Computed values

crystal, symmetry, case, theory, remark, result
Sr₂YAuO₆, Fm3̄m, at the lattice parameters of Ba₂YAuO₆, r²SCAN, without LO-TO splitting, highest optical phonon frequency at Γ 733 1/cm
HfCuZn₄, P6/mmm, -, MACE-MPA-0 (machine-learned potential), -, modulus of rigidity (Hill average) 27.42 GPa; aggregate Young's modulus Y (VRH) 75.62 GPa; stiffness matrix element C11 201.8 GPa; stiffness matrix element C12 73.99 GPa; stiffness matrix element C13 62.47 GPa; stiffness matrix element C33 148.4 GPa
PtRhAl₂, I4̄m2, -, vdW-DF, -, density of states N(E) averaged over approximately EF ± 0.2 eV 0.440 states/eV per atom; ⟨vF⟩ 5.588 10⁵ m/s
BiSbIn₂O₆, Pmn2₁, "ε = +2% along [001], all other strain components zero", PET-OMat-S (machine-learned potential), -, energy relative to the unstrained structure 3.127 meV/atom; uniaxial stress (tension positive) 3.440 GPa
MoPt₂Au₂, P3̄m1, uniaxial strain ∥ [11̄00]: -1%, optB86b-vdW, -, calculated bandgap 0.00 eV
Hg₂Cd₂Se₃Te, P4̄m2, -, MS1, -, volume 30.6 Å³/atom
ZrSnO₄, C2/c, -, AK13, -, average high-frequency dielectric constant 4.614; direction-averaged n(0) 2.148
Mn₂Fe₂Ni, I4mm, uniaxial strain ∥ [001]: +1%, r²SCAN, -, a-axis length 2.655 Å; c-axis lattice parameter 18.45 Å; mass per unit volume 7.155 g/cm3; mean distance to the closest neighbouring atom 2.541 Å; minimum first-shell coordination distance d_min of Fe 2.461 Å; distance from Fe to its farthest first-shell neighbor 2.655 Å
CaYRh₂, P4/mmm, -, DFT-LDA, -, heat of formation -0.60 eV/atom
MgHfZn, P4/nmm, -, HISS, without LO-TO splitting, highest optical phonon frequency at Γ 261 1/cm
AlVO₄ (aluminum vanadate), F4̄3m, under biaxial strain of +1% in the (001) plane, HSE, -, lowest optical phonon frequency at Γ (imaginary shown as negative) 42.64 1/cm
bronze-phase titanium dioxide, -, applied [001]–[010] shear of +2.25%, r²SCAN, -, energy relative to the unstrained structure 1.195 meV/atom; tangential stress 1.431 GPa
KHI₂, I4/mcm, under biaxial strain of +1.5% in the (001) plane, r²SCAN, -, volume 35.6 Å³/atom
CsCuS, Cmcm, -, GGA-PBEsol, -, heat of formation -0.77 eV/atom
CoPtCu₁₀, C2/m, -, HSE, -, density of states N(E) averaged over approximately EF ± 0.4 eV 0.232 states/eV per atom; spin polarisation in the vicinity of the Fermi level -4.27 %; maximum local spin moment 2.013 μ_B
Na₂In₃BrCl₄, C2/m, -, r²SCAN, -, volume 28.6 Å³/atom
hcp aluminum, -, -, HSE, "doubtful: differences from other cells or methods may come from unequal k-meshes, smearings or other settings", density of states N(E) averaged over approximately EF ± 0.4 eV 0.370 states/eV per atom
LiYSe2, R-3m, -, GGA-PBEsol, without LO-TO splitting, highest optical phonon frequency at Γ 272 1/cm
Ir₄NiSi₂, R3̄m, under biaxial strain of +4.5% in the (0001) plane, HSE, -, lowest optical phonon frequency at Γ (imaginary shown as negative) 82.64 1/cm
NaLuPo₂, R3̄m, -, GGA-PBEsol, doubtful, static k value 18.2
BeMg3TeS3, R3m, -, GAM, -, static k value 8.3
Pb₂H₂O₂ClBr, P3m1, -, r²SCAN+SOC, -, calculated min. direct gap 3.166 eV
LuScN₂, C2/m, -, SevenNet-0 (machine-learned potential), -, bulk modulus B0 194 GPa
V₄GaSnC₂, P6̄m2, at the lattice parameters of V₄GaGeC₂, r²SCAN, without LO-TO splitting, highest optical phonon frequency at Γ 714 1/cm
Li2SnF6, P-31m, -, r²SCAN+D3(BJ)-ATM, -, lowest optical phonon frequency at Γ (imaginary shown as negative) 176.8 1/cm; average high-frequency dielectric constant 2.178; direction-averaged n(0) 1.476; birefringence (ne − no) 0.002
Mg6ZnO7, I4/mmm, -, GGA-PBEsol, -, Debye temperature from elastic constants 836.4 K
WO₃ (tungsten trioxide), P2₁/c, applied [001]–[010] shear of +3.6%, HSE, doubtful, energy relative to the unstrained structure 3.486 meV/atom; tangential stress 2.148 GPa
HfTiAg, P4/nmm, -, r²SCAN, -, volume 18.7 Å³/atom
Au3Ag2In, P-6m2, -, GGA-PBEsol, -, lowest optical phonon frequency at Γ (imaginary shown as negative) 32.11 1/cm; basal-plane resistivity due to electron-phonon scattering at room temperature 5.913 μΩ cm; phonon resistivity ρph parallel to c at room temperature 6.990 μΩ cm; dimensionless electron–phonon coupling λel-ph 0.286; electronic mean free path ℓ at room temperature 17.60 nm
Ga₂TaAsO₈, Cmmm, -, r²SCAN, -, heat of formation -2.10 eV/atom
BaAg₂Se₂, I4/mmm, -, r²SCAN-L, -, volume 25.2 Å³/atom
W₃Mo, Pm3̄n, -, r²SCAN, -, dimensionless electron–phonon coupling λel-ph 0.254; electronic mean free path ℓ at room temperature 11.71 nm